Compound, Space group, System, Method, Ionization energy [eV]
β-magnesium hydride, #205, (111) surface plane, r2SCAN meta-GGA, 5.9